First-principles data

interstitial H near the Ge(110)/GeO$_2$ interface, 5.6 Å into the amorphous GeO2 from interface 2, bonded to 1 O at charge +1, bonded to 1 O at charge -1 by r²SCAN (remark: one site in one model; one charge is only metastable; its rebonding leaves an atom further out short of a bond; the H stays a proton, with its electrons on the stack's own atoms; the same calculation in HSE06 missed its lab check) => E$_t$ − E$_v$ (+1/0), Ge 0.50 eV, E$_t$ − E$_v$ (+1/-1), Ge 0.52 eV, E$_t$ − E$_v$ (0/-1), Ge 0.54 eV
interstitial H near the Ge(001)/HfO$_2$ interface, 2.3 Å into the Ge from interface 2, the lower (001) face of Ge against HfO2, bonded to 2 Ge at charge +1, bonded to 1 Ge at charge -1 by HSE06 (remark: one site in one model; a metastable level; this method missed its lab check) => E$_t$ − E$_v$ (+1/0), Ge 0.42 eV, E$_{CBM}$(Ge) − ε(+1/0) 0.24 eV, ε(+1/0) − E$_{VBM}$, a-HfO$_2$ 2.24 eV, conduction band minimum of amorphous HfO$_2$ minus the (+1/0) charge transition level 3.31 eV